Calculated properties

When CSe2 [Pa-3] is calculated with rVV10, the effective mass of electrons is 1.66 m0.
We ran TPSS on Ge2HfSiO8 [Pmmm] (on the lattice of Ge2TiSiO8) and found that its effective mass of electrons is 0.53 m0.
When C3IN [P2_1/m] (on the lattice of C3BrN) is calculated with HSE06+D3, the effective mass of electrons is 0.69 m0.
When CsScH2P2O8 [P21/c] (+1.5% uniaxial strain along [100]) is calculated with DFT (r2SCAN) (remark: doubtful), the effective mass of electrons is 8.19 m0.
When La2WO6 [Pmn21] (-2.25% biaxial strain in the (001) plane, other dimensions held) is calculated with optB88-vdW, the effective mass of electrons is 1.78 m0.
When RbGdSeS [P2/m] is calculated with LDA+U+SOC (remark: doubtful), the effective mass of electrons is 0.47 m0.
When alpha-B [R-3m] (+2.4% biaxial strain in the (11-20) plane) is calculated with DFT (LDA), the effective mass of electrons is 0.67 m0. In the lab, unstrained B (β-rhombohedral, R-3m) shows an electron mass of 4.5 m_e.
When ZrTiGe2O8 [I-4] (+1.2% biaxial strain in the (001) plane) is calculated with DFT (PBEsol) (remark: doubtful), the effective mass of electrons is 6.63 m0.